Relaxed structures from a DFT study of the ligand transfer F* + Ga(CH3)3 → CH3* + GaF(CH3)2, which hands CH3 to a top Zr atom (originally bonded to 5 F and 3 O) on fluorinated monoclinic ZrO2(-111), with 18.0 F per nm²

They can include metastable forms and reference structures, such as a clean host or a free molecule. Learned potentials proposed many of the starting structures, and made any amorphous part.

A slab (C3F48GaH9O48Zr36), relaxed in r2SCAN+rVV10 with the first 48 atoms held:
145
Lattice="11.9703 0 0 -4.9808 11.1149 0 0 0 27.5" pbc="T T F"
F 9.416 1.998 6.005
F 3.769 5.708 6.004
F -1.879 9.416 6
F 6.556 1.361 6.582
F 0.907 5.067 6.582
F 7.224 8.771 6.582
F 2.499 2.951 6.812
F 8.819 6.657 6.812
F 3.168 10.36 6.813
F -0.054 2.424 6.918
F 6.268 6.127 6.92
F 0.618 9.832 6.919
F 1.662 0.015 7.116
F 7.983 3.722 7.116
F 2.332 7.427 7.116
F 10.669 0.321 7.457
F 5.018 4.027 7.456
F -0.633 7.733 7.457
Zr 9.733 2.516 7.792
Zr 4.082 6.221 7.793
Zr -1.568 9.925 7.79
O 4.276 0.652 7.855
O -1.375 4.358 7.854
O 4.945 8.062 7.856
Zr 6.382 0.217 8.083
Zr 0.73 3.923 8.081
Zr 7.05 7.628 8.082
Zr 3.832 2.529 8.253
Zr -1.818 6.235 8.253
Zr 4.502 9.94 8.254
F 8.421 0.907 8.529
F 2.77 4.612 8.528
F -2.88 8.319 8.529
Zr 0.496 0.382 8.725
Zr 6.815 4.087 8.724
Zr 1.165 7.793 8.724
F 1.828 2.098 8.913
F 8.149 5.802 8.914
F 2.499 9.507 8.915
O 5.924 2.207 8.965
O 0.273 5.912 8.964
O 6.593 9.617 8.966
O -0.662 2.122 9.224
O 5.658 5.827 9.225
O 0.008 9.533 9.225
O 8.57 3.279 9.473
O 2.92 6.984 9.473
O -2.73 10.69 9.473
O 3.85 2.962 10.2
O -1.799 6.672 10.198
O 4.521 10.374 10.202
O 6.658 0.242 10.518
O 1.005 3.945 10.511
O 7.324 7.653 10.512
O 0.224 0.29 10.84
O 6.544 3.991 10.839
O 0.892 7.698 10.839
Zr 5.557 2.02 11.127
Zr -0.093 5.725 11.126
Zr 6.227 9.429 11.128
O 4.253 0.462 11.314
Zr -0.285 2.362 11.333
O -1.399 4.166 11.302
Zr 6.035 6.067 11.336
O 4.922 7.871 11.314
Zr 0.387 9.771 11.339
Zr 8.608 3.541 11.54
Zr 2.955 7.244 11.545
Zr -2.694 10.951 11.545
O 9.721 1.736 11.564
O 4.068 5.44 11.56
O -1.58 9.147 11.564
Zr -2.881 7.59 11.748
Zr 8.421 0.175 11.756
Zr 2.768 3.884 11.751
O 1.776 1.909 12.039
O 8.095 5.615 12.029
O 2.448 9.314 12.036
O 7.324 1.957 12.375
O 1.668 5.661 12.366
O -3.981 9.37 12.367
O 4.48 2.941 12.683
O -1.176 6.638 12.683
O 5.147 10.342 12.692
O -0.256 2.628 13.403
O 6.058 6.31 13.405
O 0.414 10.02 13.408
O 9.004 3.807 13.647
O 2.668 0.087 13.658
O 3.335 7.487 13.659
O 2.4 3.692 13.905
O -3.254 7.398 13.897
O 3.065 11.09 13.905
F 0.178 0.106 13.967
F 6.512 3.796 13.973
F 0.847 7.499 13.973
Zr 1.513 1.817 14.149
Zr 7.829 5.528 14.141
Zr 2.178 9.218 14.151
F 5.544 1.273 14.343
F 6.222 8.67 14.343
F -0.101 4.981 14.354
Zr 4.499 3.363 14.628
Zr -1.16 7.066 14.629
Zr 5.167 10.762 14.636
Zr 7.59 1.956 14.792
Zr 1.941 5.672 14.81
Zr -3.709 9.378 14.807
O 9.7 1.535 14.965
O 4.048 5.238 15.027
O -1.601 8.946 15.014
Zr -1.42 3.374 15.069
Zr 4.905 7.081 15.104
Zr -0.744 10.788 15.102
F 3.299 1.88 15.431
F -2.359 5.581 15.431
F 3.971 9.276 15.433
F 0.331 2.181 15.754
F 6.664 5.875 15.757
F 1.007 9.573 15.761
F 8.427 3.426 15.966
F 2.741 7.162 15.975
F 6.548 10.307 16.044
F -2.898 10.869 15.973
F 5.85 2.928 16.059
F 0.183 6.638 16.067
F 7.399 0.793 16.274
F 1.77 4.515 16.3
F 8.114 8.204 16.289
F 4.574 0.203 16.88
F -1.052 3.961 16.864
F 5.24 7.606 16.883
H 9.26 1.134 17.744
H 11.048 1.003 17.784
C 10.158 1.302 18.342
H 7.867 3.886 18.577
H 8.93 5.298 18.706
Ga 10.321 3.167 18.985
C 8.723 4.303 19.11
H 10.093 0.628 19.202
H 0.875 3.08 19.48
H 0.294 4.752 19.463
C 0.053 3.734 19.775
H 8.432 4.442 20.155
H -0.002 3.733 20.866

A slab (C3F48GaH9O48Zr36), relaxed in r2SCAN+rVV10 with the first 48 atoms held:
145
Lattice="11.9703 0 0 -4.9808 11.1149 0 0 0 27.5" pbc="T T F"
F 9.416 1.998 6.005
F 3.769 5.708 6.004
F -1.879 9.416 6
F 6.556 1.361 6.582
F 0.907 5.067 6.582
F 7.224 8.771 6.582
F 2.499 2.951 6.812
F 8.819 6.657 6.812
F 3.168 10.36 6.813
F -0.054 2.424 6.918
F 6.268 6.127 6.92
F 0.618 9.832 6.919
F 1.662 0.015 7.116
F 7.983 3.722 7.116
F 2.332 7.427 7.116
F 10.669 0.321 7.457
F 5.018 4.027 7.456
F -0.633 7.733 7.457
Zr 9.733 2.516 7.792
Zr 4.082 6.221 7.793
Zr -1.568 9.925 7.79
O 4.276 0.652 7.855
O -1.375 4.358 7.854
O 4.945 8.062 7.856
Zr 6.382 0.217 8.083
Zr 0.73 3.923 8.081
Zr 7.05 7.628 8.082
Zr 3.832 2.529 8.253
Zr -1.818 6.235 8.253
Zr 4.502 9.94 8.254
F 8.421 0.907 8.529
F 2.77 4.612 8.528
F -2.88 8.319 8.529
Zr 0.496 0.382 8.725
Zr 6.815 4.087 8.724
Zr 1.165 7.793 8.724
F 1.828 2.098 8.913
F 8.149 5.802 8.914
F 2.499 9.507 8.915
O 5.924 2.207 8.965
O 0.273 5.912 8.964
O 6.593 9.617 8.966
O -0.662 2.122 9.224
O 5.658 5.827 9.225
O 0.008 9.533 9.225
O 8.57 3.279 9.473
O 2.92 6.984 9.473
O -2.73 10.69 9.473
O 3.85 2.965 10.198
O -1.8 6.671 10.202
O 4.521 10.374 10.199
O 6.655 0.239 10.511
O 1.005 3.946 10.512
O 7.327 7.65 10.517
O 0.224 0.288 10.839
O 6.544 3.995 10.838
O 0.893 7.7 10.84
Zr 5.558 2.018 11.124
Zr -0.094 5.726 11.128
Zr 6.227 9.429 11.127
O 4.252 0.461 11.309
Zr -0.284 2.362 11.331
O -1.397 4.167 11.311
Zr 6.037 6.067 11.339
O 4.922 7.871 11.313
Zr 0.385 9.771 11.337
Zr 8.605 3.538 11.54
Zr 2.957 7.245 11.545
Zr -2.693 10.95 11.544
O 9.722 1.736 11.56
O 4.072 5.441 11.567
O -1.581 9.146 11.565
Zr 2.769 3.884 11.75
Zr 8.418 0.179 11.751
Zr -2.88 7.587 11.758
O 1.775 1.909 12.037
O 8.101 5.61 12.038
O 2.448 9.319 12.037
O 7.319 1.957 12.36
O 1.672 5.664 12.364
O -3.98 9.367 12.372
O 4.478 2.934 12.682
O -1.172 6.642 12.692
O 5.145 10.348 12.683
O -0.261 2.613 13.404
O 6.071 6.323 13.408
O 0.412 10.025 13.408
O 8.994 3.777 13.646
O 2.676 0.09 13.654
O 3.337 7.495 13.661
O 2.401 3.69 13.902
O -3.25 7.394 13.916
O 3.067 11.106 13.908
F 0.182 0.099 13.97
F 6.505 3.799 13.968
F 0.852 7.509 13.97
Zr 1.517 1.813 14.149
Zr 7.833 5.517 14.149
Zr 2.181 9.228 14.147
F -0.08 4.974 14.344
F 5.556 1.274 14.355
F 6.214 8.692 14.351
Zr 4.498 3.362 14.624
Zr -1.148 7.07 14.639
Zr 5.161 10.773 14.628
Zr 7.59 1.968 14.821
Zr 1.951 5.673 14.808
Zr -3.71 9.381 14.804
O 9.701 1.541 15.024
O 4.06 5.241 15.01
O -1.605 8.947 15.029
Zr -1.412 3.377 15.057
Zr 4.909 7.088 15.105
Zr -0.744 10.79 15.103
F 3.301 1.878 15.431
F -2.325 5.547 15.392
F 3.966 9.286 15.432
F 0.341 2.182 15.752
F 6.669 5.879 15.761
F 1.011 9.581 15.76
F 8.402 3.473 15.963
F 2.761 7.153 15.981
F -2.908 10.879 15.965
F 5.85 2.933 16.061
F 0.222 6.623 16.055
F 6.499 10.361 16.066
F 7.433 0.811 16.309
F 1.796 4.51 16.296
F 8.051 8.243 16.293
F 4.58 0.217 16.876
F -1.051 3.92 16.866
F 5.241 7.609 16.886
H 8.654 6.211 17.831
H -1.647 6.85 17.809
C -2.392 6.307 18.402
H 8.156 3.143 18.732
H 9.603 2.122 18.821
Ga -1.66 4.571 18.998
H 0.829 5.154 19.032
C 9.123 3.019 19.223
H -2.614 6.943 19.264
H 0.591 3.523 19.683
C 0.185 4.536 19.66
H 8.938 2.825 20.283
H 0.238 4.937 20.676

A slab (C3F48GaH9O48Zr36), relaxed in r2SCAN+rVV10 with the first 48 atoms held:
145
Lattice="11.9703 0 0 -4.9808 11.1149 0 0 0 27.5" pbc="T T F"
F 9.416 1.998 6.005
F 3.769 5.708 6.004
F -1.879 9.416 6
F 6.556 1.361 6.582
F 0.907 5.067 6.582
F 7.224 8.771 6.582
F 2.499 2.951 6.812
F 8.819 6.657 6.812
F 3.168 10.36 6.813
F -0.054 2.424 6.918
F 6.268 6.127 6.92
F 0.618 9.832 6.919
F 1.662 0.015 7.116
F 7.983 3.722 7.116
F 2.332 7.427 7.116
F 10.669 0.321 7.457
F 5.018 4.027 7.456
F -0.633 7.733 7.457
Zr 9.733 2.516 7.792
Zr 4.082 6.221 7.793
Zr -1.568 9.925 7.79
O 4.276 0.652 7.855
O -1.375 4.358 7.854
O 4.945 8.062 7.856
Zr 6.382 0.217 8.083
Zr 0.73 3.923 8.081
Zr 7.05 7.628 8.082
Zr 3.832 2.529 8.253
Zr -1.818 6.235 8.253
Zr 4.502 9.94 8.254
F 8.421 0.907 8.529
F 2.77 4.612 8.528
F -2.88 8.319 8.529
Zr 0.496 0.382 8.725
Zr 6.815 4.087 8.724
Zr 1.165 7.793 8.724
F 1.828 2.098 8.913
F 8.149 5.802 8.914
F 2.499 9.507 8.915
O 5.924 2.207 8.965
O 0.273 5.912 8.964
O 6.593 9.617 8.966
O -0.662 2.122 9.224
O 5.658 5.827 9.225
O 0.008 9.533 9.225
O 8.57 3.279 9.473
O 2.92 6.984 9.473
O -2.73 10.69 9.473
O 3.851 2.962 10.199
O -1.799 6.672 10.198
O 4.521 10.374 10.201
O 6.658 0.242 10.517
O 1.006 3.946 10.512
O 7.324 7.652 10.513
O 0.223 0.289 10.84
O 6.544 3.992 10.839
O 0.893 7.699 10.839
Zr 5.558 2.02 11.127
Zr -0.094 5.725 11.125
Zr 6.227 9.429 11.128
O 4.253 0.462 11.313
Zr -0.285 2.362 11.334
O -1.4 4.166 11.302
Zr 6.035 6.067 11.337
O 4.922 7.871 11.315
Zr 0.386 9.772 11.339
Zr 8.607 3.541 11.541
Zr 2.956 7.246 11.544
Zr -2.694 10.951 11.545
O 9.721 1.736 11.564
O 4.068 5.441 11.561
O -1.579 9.147 11.565
Zr 2.769 3.882 11.75
Zr -2.881 7.588 11.749
Zr 8.42 0.176 11.755
O 1.776 1.908 12.038
O 8.096 5.614 12.029
O 2.449 9.315 12.037
O 7.323 1.958 12.374
O 1.668 5.662 12.368
O -3.98 9.369 12.368
O 4.48 2.939 12.683
O -1.176 6.637 12.682
O 5.146 10.342 12.69
O -0.255 2.632 13.403
O 6.061 6.312 13.406
O 0.416 10.026 13.407
O 9.002 3.806 13.65
O 2.667 0.089 13.657
O 3.331 7.485 13.659
O 2.401 3.692 13.901
O -3.252 7.395 13.9
O 3.066 11.092 13.905
F 0.177 0.106 13.963
F 6.509 3.797 13.974
F 0.845 7.505 13.968
Zr 1.512 1.818 14.148
Zr 7.83 5.526 14.143
Zr 2.177 9.222 14.151
F 5.544 1.275 14.346
F 6.222 8.671 14.342
F -0.101 4.982 14.354
Zr 4.497 3.363 14.628
Zr -1.16 7.066 14.629
Zr 5.167 10.768 14.633
Zr 7.589 1.959 14.797
Zr 1.946 5.681 14.789
Zr -3.708 9.378 14.803
O 9.698 1.541 14.966
O 4.051 5.241 15.019
O -1.601 8.948 15.011
Zr -1.417 3.378 15.076
Zr 4.906 7.085 15.104
Zr -0.745 10.791 15.104
F 3.297 1.879 15.432
F -2.352 5.574 15.435
F 3.975 9.277 15.431
F 0.321 2.167 15.75
F 6.665 5.876 15.758
F 1.005 9.575 15.76
F 8.42 3.435 15.971
F 2.743 7.162 15.972
F 6.548 10.31 16.041
F -2.899 10.867 15.972
F 5.847 2.932 16.061
F 0.183 6.643 16.065
F 7.401 0.794 16.274
F 1.769 4.525 16.281
F 8.113 8.206 16.287
F 4.568 0.202 16.883
F -1.044 3.926 16.881
F 5.237 7.601 16.887
H 10.473 0.67 17.604
H 9.055 1.693 17.987
H 1.444 1.569 18.264
C 10.006 1.308 18.358
H 1.693 3.317 18.446
C 1.188 2.445 18.862
Ga -0.75 2.749 18.953
H 9.77 0.658 19.206
H 9.437 4.456 19.675
H -0.915 5.177 19.739
H 1.588 2.292 19.868
C -1.49 4.271 19.936
H -1.446 4.087 21.012

A slab (C3F48GaH9O48Zr36), relaxed in r2SCAN+rVV10 with the first 48 atoms held:
145
Lattice="11.9703 0 0 -4.9808 11.1149 0 0 0 27.5" pbc="T T F"
F 9.416 1.998 6.005
F 3.769 5.708 6.004
F -1.879 9.416 6
F 6.556 1.361 6.582
F 0.907 5.067 6.582
F 7.224 8.771 6.582
F 2.499 2.951 6.812
F 8.819 6.657 6.812
F 3.168 10.36 6.813
F -0.054 2.424 6.918
F 6.268 6.127 6.92
F 0.618 9.832 6.919
F 1.662 0.015 7.116
F 7.983 3.722 7.116
F 2.332 7.427 7.116
F 10.669 0.321 7.457
F 5.018 4.027 7.456
F -0.633 7.733 7.457
Zr 9.733 2.516 7.792
Zr 4.082 6.221 7.793
Zr -1.568 9.925 7.79
O 4.276 0.652 7.855
O -1.375 4.358 7.854
O 4.945 8.062 7.856
Zr 6.382 0.217 8.083
Zr 0.73 3.923 8.081
Zr 7.05 7.628 8.082
Zr 3.832 2.529 8.253
Zr -1.818 6.235 8.253
Zr 4.502 9.94 8.254
F 8.421 0.907 8.529
F 2.77 4.612 8.528
F -2.88 8.319 8.529
Zr 0.496 0.382 8.725
Zr 6.815 4.087 8.724
Zr 1.165 7.793 8.724
F 1.828 2.098 8.913
F 8.149 5.802 8.914
F 2.499 9.507 8.915
O 5.924 2.207 8.965
O 0.273 5.912 8.964
O 6.593 9.617 8.966
O -0.662 2.122 9.224
O 5.658 5.827 9.225
O 0.008 9.533 9.225
O 8.57 3.279 9.473
O 2.92 6.984 9.473
O -2.73 10.69 9.473
O 3.856 2.955 10.201
O -1.794 6.682 10.192
O 4.518 10.371 10.221
O 1.006 3.954 10.516
O 7.323 7.667 10.531
O 6.679 0.243 10.559
O 0.221 0.293 10.846
O 6.548 3.982 10.841
O 0.898 7.704 10.844
Zr -0.107 5.733 11.139
Zr 5.549 2.022 11.153
Zr 6.218 9.447 11.174
O 4.251 0.466 11.307
Zr -0.277 2.373 11.334
O -1.417 4.168 11.278
Zr 6.038 6.072 11.31
O 4.921 7.87 11.323
Zr 0.403 9.784 11.356
Zr 8.618 3.539 11.519
O 4.061 5.441 11.527
Zr 2.957 7.244 11.526
Zr -2.689 10.955 11.543
O 9.723 1.734 11.579
O -1.561 9.155 11.574
Zr 2.797 3.872 11.746
Zr -2.856 7.592 11.747
Zr 8.464 0.134 11.811
O 1.791 1.912 12.013
O 8.095 5.613 12.002
O 2.463 9.293 12.076
O 7.328 1.946 12.429
O 1.657 5.66 12.378
O -3.962 9.387 12.384
O 4.515 2.952 12.704
O -1.193 6.596 12.69
O 5.134 10.309 12.761
O -0.189 2.763 13.372
O 6.026 6.253 13.38
O 0.473 10.124 13.407
O 3.289 7.39 13.635
O 2.627 0.112 13.665
O 8.882 3.77 13.651
O 2.422 3.715 13.902
O -3.277 7.388 13.87
F 0.149 0.165 13.979
F 0.758 7.518 14.038
O 3.069 11.063 14.016
Zr 1.495 1.858 14.116
Zr 7.798 5.533 14.094
Zr 2.162 9.179 14.185
F 6.479 3.775 14.254
F 6.306 8.638 14.37
F 5.557 1.402 14.504
F -0.1 5.099 14.512
Zr 7.725 1.979 14.595
Zr 2.004 5.743 14.64
O 9.772 1.595 14.738
Zr 4.436 3.394 14.734
Zr -1.252 7.093 14.695
Zr -3.634 9.414 14.747
O -1.541 9.025 14.797
Zr 5.221 10.786 14.816
O 4.034 5.318 15.029
Zr -1.41 3.447 15.108
Zr 4.939 7.105 15.072
Zr -0.728 10.857 15.118
F 4.044 9.124 15.293
F 3.221 1.862 15.439
F -2.425 5.506 15.413
F 0.326 2.195 15.746
F 6.722 6.033 15.747
F 1.009 9.674 15.771
F 2.478 7.338 15.869
F 8.451 3.316 15.996
F 6.776 10.23 16.047
F -2.767 10.8 16.021
F 1.775 4.717 16.246
F -3.544 8.173 16.23
F 7.237 1.053 16.326
F -0.245 6.907 16.328
F 5.324 3.199 16.426
F 4.522 11.096 16.759
F 4.583 0.216 16.929
F 5.049 7.468 16.928
C -1.101 3.804 17.258
H -0.094 4.18 17.444
H -1.186 2.819 17.732
H -1.843 4.471 17.698
H 2.744 8.91 17.751
Ga 8.019 0.31 18.052
H 1.256 9.669 18.347
H 8.281 2.8 18.412
C 2.343 9.668 18.419
C 8.401 1.921 19.041
H 9.416 1.902 19.437
H 2.624 9.406 19.441
H 7.711 1.989 19.883

A slab (C3F48GaH9O48Zr36), relaxed in r2SCAN+rVV10 with the first 48 atoms held:
145
Lattice="11.9703 0 0 -4.9808 11.1149 0 0 0 27.5" pbc="T T F"
F 9.416 1.998 6.005
F 3.769 5.708 6.004
F -1.879 9.416 6
F 6.556 1.361 6.582
F 0.907 5.067 6.582
F 7.224 8.771 6.582
F 2.499 2.951 6.812
F 8.819 6.657 6.812
F 3.168 10.36 6.813
F -0.054 2.424 6.918
F 6.268 6.127 6.92
F 0.618 9.832 6.919
F 1.662 0.015 7.116
F 7.983 3.722 7.116
F 2.332 7.427 7.116
F 10.669 0.321 7.457
F 5.018 4.027 7.456
F -0.633 7.733 7.457
Zr 9.733 2.516 7.792
Zr 4.082 6.221 7.793
Zr -1.568 9.925 7.79
O 4.276 0.652 7.855
O -1.375 4.358 7.854
O 4.945 8.062 7.856
Zr 6.382 0.217 8.083
Zr 0.73 3.923 8.081
Zr 7.05 7.628 8.082
Zr 3.832 2.529 8.253
Zr -1.818 6.235 8.253
Zr 4.502 9.94 8.254
F 8.421 0.907 8.529
F 2.77 4.612 8.528
F -2.88 8.319 8.529
Zr 0.496 0.382 8.725
Zr 6.815 4.087 8.724
Zr 1.165 7.793 8.724
F 1.828 2.098 8.913
F 8.149 5.802 8.914
F 2.499 9.507 8.915
O 5.924 2.207 8.965
O 0.273 5.912 8.964
O 6.593 9.617 8.966
O -0.662 2.122 9.224
O 5.658 5.827 9.225
O 0.008 9.533 9.225
O 8.57 3.279 9.473
O 2.92 6.984 9.473
O -2.73 10.69 9.473
O 3.847 2.958 10.218
O -1.797 6.656 10.207
O 4.528 10.387 10.19
O 6.652 0.254 10.527
O 7.326 7.662 10.52
O 1.029 3.949 10.562
O 0.229 0.294 10.847
O 6.541 4.002 10.844
O 0.896 7.682 10.84
Zr 6.211 9.442 11.146
Zr 5.548 2.035 11.166
Zr -0.102 5.727 11.157
O 4.256 0.455 11.333
O -1.398 4.173 11.317
Zr 6.038 6.082 11.331
O 4.9 7.873 11.27
Zr 0.386 9.773 11.308
Zr -0.262 2.372 11.365
Zr 8.611 3.552 11.541
Zr 2.968 7.238 11.515
O -1.593 9.141 11.521
Zr -2.694 10.948 11.53
O 9.739 1.751 11.572
O 4.071 5.436 11.577
Zr 8.45 0.183 11.739
Zr 2.81 3.832 11.811
Zr -2.856 7.578 11.754
O 8.094 5.631 12.021
O 2.443 9.31 11.996
O 1.809 1.876 12.078
O 7.339 1.983 12.375
O 1.677 5.65 12.439
O -3.996 9.366 12.385
O 4.468 2.898 12.746
O -1.128 6.657 12.72
O 5.118 10.304 12.691
O -0.163 2.715 13.401
O 6.112 6.494 13.383
O 0.359 9.906 13.38
O 3.259 7.469 13.65
O -2.36 11.086 13.644
O 8.912 3.833 13.652
O 3.026 11.09 13.844
O -3.228 7.422 13.916
F 0.072 0.115 14.037
O 2.416 3.648 14.02
F 6.453 3.88 13.969
Zr 7.808 5.567 14.122
Zr 2.152 9.232 14.083
Zr 1.486 1.764 14.201
F 5.633 1.2 14.316
F 0.85 7.467 14.308
F 6.201 8.828 14.509
F -0.075 5.106 14.561
Zr 2.096 5.672 14.604
O 9.759 1.644 14.73
Zr 7.664 2.004 14.705
O 4.139 5.297 14.73
Zr -1.211 7.112 14.745
Zr -3.665 9.458 14.658
Zr 5.041 10.82 14.708
Zr 4.558 3.365 14.793
Zr -1.419 3.467 15.12
Zr 4.921 7.152 15.109
O -1.637 9.027 15.072
Zr -0.707 10.805 15.064
F 3.385 1.712 15.303
F -2.421 5.565 15.435
F 3.88 9.214 15.408
F 6.621 5.881 15.747
F 1.088 9.765 15.738
F 0.36 2.338 15.787
F -3.226 11.087 15.862
F 6.108 2.738 16.014
F 8.472 3.41 15.98
F 2.852 7.01 16.001
F 7.862 0.739 16.185
F 8.027 8.442 16.254
F 6.044 10.671 16.339
F 1.676 4.759 16.359
F -0.37 6.892 16.461
F 3.958 3.702 16.754
F 4.363 0.036 16.926
F 5.242 7.581 16.921
C -1.23 3.784 17.309
H -0.251 4.179 17.583
H 9.96 4.432 17.708
H 10.632 2.791 17.766
H 1.077 2.045 17.998
Ga 2.581 4.103 18.106
H 2.768 1.615 18.293
C 1.976 2.324 18.541
H 3.932 6.209 18.482
H 2.206 6.507 18.705
C 3.014 5.801 18.902
H 1.769 2.26 19.61
H 3.133 5.695 19.981

A slab (CF47H3O48Zr36), relaxed in r2SCAN+rVV10 with the first 48 atoms held:
135
Lattice="11.9703 0 0 -4.9808 11.1149 0 0 0 27.5" pbc="T T F"
F 9.416 1.998 6.005
F 3.769 5.708 6.004
F -1.879 9.416 6
F 6.556 1.361 6.582
F 0.907 5.067 6.582
F 7.224 8.771 6.582
F 2.499 2.951 6.812
F 8.819 6.657 6.812
F 3.168 10.36 6.813
F -0.054 2.424 6.918
F 6.268 6.127 6.92
F 0.618 9.832 6.919
F 1.662 0.015 7.116
F 7.983 3.722 7.116
F 2.332 7.427 7.116
F 10.669 0.321 7.457
F 5.018 4.027 7.456
F -0.633 7.733 7.457
Zr 9.733 2.516 7.792
Zr 4.082 6.221 7.793
Zr -1.568 9.925 7.79
O 4.276 0.652 7.855
O -1.375 4.358 7.854
O 4.945 8.062 7.856
Zr 6.382 0.217 8.083
Zr 0.73 3.923 8.081
Zr 7.05 7.628 8.082
Zr 3.832 2.529 8.253
Zr -1.818 6.235 8.253
Zr 4.502 9.94 8.254
F 8.421 0.907 8.529
F 2.77 4.612 8.528
F -2.88 8.319 8.529
Zr 0.496 0.382 8.725
Zr 6.815 4.087 8.724
Zr 1.165 7.793 8.724
F 1.828 2.098 8.913
F 8.149 5.802 8.914
F 2.499 9.507 8.915
O 5.924 2.207 8.965
O 0.273 5.912 8.964
O 6.593 9.617 8.966
O -0.662 2.122 9.224
O 5.658 5.827 9.225
O 0.008 9.533 9.225
O 8.57 3.279 9.473
O 2.92 6.984 9.473
O -2.73 10.69 9.473
O 3.853 2.966 10.197
O -1.8 6.669 10.2
O 4.521 10.375 10.2
O 6.657 0.241 10.514
O 1.005 3.947 10.514
O 7.326 7.652 10.514
O 0.224 0.287 10.842
O 6.544 3.995 10.841
O 0.893 7.698 10.84
Zr 5.556 2.02 11.126
Zr -0.094 5.724 11.126
Zr 6.228 9.43 11.127
O 4.253 0.459 11.31
Zr -0.282 2.361 11.342
O -1.398 4.166 11.321
Zr 6.036 6.068 11.337
O 4.921 7.872 11.311
Zr 0.386 9.771 11.337
Zr 8.606 3.543 11.547
Zr 2.957 7.246 11.542
Zr -2.692 10.949 11.544
O 9.719 1.737 11.568
O 4.071 5.441 11.568
O -1.579 9.143 11.567
Zr 8.42 0.178 11.749
Zr 2.77 3.88 11.748
Zr -2.881 7.585 11.753
O 1.791 1.905 12.028
O 8.098 5.618 12.034
O 2.448 9.316 12.035
O 7.316 1.958 12.371
O 1.669 5.664 12.372
O -3.981 9.365 12.374
O 4.472 2.929 12.681
O -1.171 6.635 12.686
O 5.148 10.345 12.684
O -0.236 2.605 13.4
O 6.068 6.333 13.406
O 0.414 10.026 13.407
O 2.664 0.076 13.659
O 8.947 3.788 13.659
O 3.329 7.487 13.658
O 2.401 3.697 13.904
O -3.245 7.394 13.913
O 3.067 11.102 13.901
F 0.18 0.096 13.984
F 6.477 3.813 13.97
F 0.846 7.509 13.979
Zr 1.507 1.82 14.144
Zr 7.823 5.522 14.149
Zr 2.179 9.23 14.147
F 5.551 1.279 14.356
F -0.087 4.975 14.38
F 6.227 8.693 14.366
Zr 4.484 3.367 14.627
Zr -1.157 7.073 14.629
Zr 5.158 10.787 14.627
Zr 7.592 1.987 14.778
Zr 1.96 5.69 14.775
Zr -3.702 9.388 14.796
O 9.695 1.555 14.996
O 4.058 5.256 15.002
O -1.599 8.953 15.022
Zr -1.428 3.398 15.114
Zr 4.908 7.099 15.104
Zr -0.745 10.798 15.101
F 3.299 1.871 15.429
F -2.334 5.564 15.432
F 3.972 9.285 15.425
F 0.369 2.223 15.768
F 6.664 5.899 15.765
F 1.017 9.6 15.761
F 8.355 3.478 15.965
F 2.738 7.175 15.967
F -2.916 10.874 15.974
F 5.812 2.946 16.071
F 0.168 6.651 16.08
F 6.482 10.366 16.079
F 7.434 0.838 16.283
F 1.823 4.555 16.297
F 8.093 8.242 16.299
F 4.551 0.189 16.892
F 5.215 7.596 16.899
C -1.167 3.773 17.271
H -0.161 4.128 17.502
H 10.688 2.79 17.746
H -1.914 4.447 17.694
